Computed values

CeCr2KO8 [P-3m1] by r2SCAN+U → calculated Eg^dir 0.25 eV
HoB2C2 [P4/mbm] by r²SCAN → average net Bader charge per Ho atom 1.80 e, average net Bader charge per B atom 1.73 e, average net Bader charge per C atom -2.63 e
Fe4Co8AlSi3 [R-3m] by r²SCAN → plasma frequency 5.56 eV, Fermi-surface rms average of vF 9.35 ×10⁵ m/s, λ × ρ0 15.1 ×10⁻¹⁶ Ω m², ħω_p,min 5.01 eV, largest intraband plasma frequency 5.82 eV, product of bulk resistivity and mean free path (ρ0λ) along the optimal axis 13.7 ×10⁻¹⁶ Ω m²
Au8Cu2Sn [C2/m] by r²SCAN → EFG tensor eigenvalue Vzz for Cu 0.47 ×10²¹ V/m², (Vxx − Vyy)/Vzz at the Cu site 0.60, Cu quadrupolar coupling magnitude 2.52 MHz, highest ν_NQR(Cu) 1.33 MHz, EFG tensor eigenvalue Vzz for Sn -8.56 ×10²¹ V/m², (Vxx − Vyy)/Vzz at the Sn site 0.10
CaMo3O13P3 [P21/m] by r2SCAN+U → bulk elastic modulus 81 GPa
Cl5CsFeTl2 [I4/mcm] by HSE → calculated E_gap 3.5 eV
Au2Ga3Y [C2/m] by r²SCAN → stiffness coefficient c44 28.5 GPa, stiffness coefficient c55 25.5 GPa, stiffness coefficient c66 34.4 GPa, stiffness coefficient c15 5.6 GPa, stiffness coefficient c25 -6.0 GPa, stiffness coefficient c35 22.1 GPa
B2Ba2O6Sr [C2/m] by r²SCAN → electron effective mass along a direction 23° from the reciprocal axis c* 0.46 m₀, electron effective mass me* at 2° to [10−1] 0.82 m₀, electron effective mass along b 0.94 m₀
Cu4GeLaP2 [P4/nmm] by r²SCAN → real relative permittivity (n² − k²) at 633 nm 5.7, ε2 at 633 nm 18
AlLa2Pt2 [C2/c] by r²SCAN → width of the photon-energy range with hyperbolic dispersion 0.00 eV, absorptive part ε2 of the interband dielectric function averaged from 800 to 2500 nm 46
Cs2H7Mg2Na [I4/mmm] by r2SCAN+rVV10 → E(VB) − E(VB−1) 0.09 eV
Cs3HgSn4 [Pmmn] by r²SCAN → Sn 5p PDOS per atom integrated over occupied states 2.9, occupied Sn 5p band centre relative to EF -2.52 eV